Calculated properties

GGA-PBEsol gives the (100) surface of NiCu (C2/m) (4.0 Å film) a net magnetization of 0.21 μB/atom. MS2 gives CrTaSe4 (Pmn21) a net magnetization of 0.48 μB/atom.